Calculations on the prereaction complex for gas-phase formation of ScBrI₂ and HBr from ScBr₂I and HI by protonolysis (spin multiplicity 1) with ωB97X-D3(BJ) yield a H-Br distance (bond that the reaction forms) of 4.23 Å and a H-Br Mayer bond order (bond that the reaction forms) of 0.00.

Calculations on the exit-channel complex of the protolysis ScH₂Br(g) + H₂(g) → ScH₃(g) + HBr(g) (spin multiplicity 1) with ωB97X-D3(BJ) yield a H-Br distance (bond that the reaction forms) of 1.43 Å and a H-Br Mayer bond order (bond that the reaction forms) of 0.96.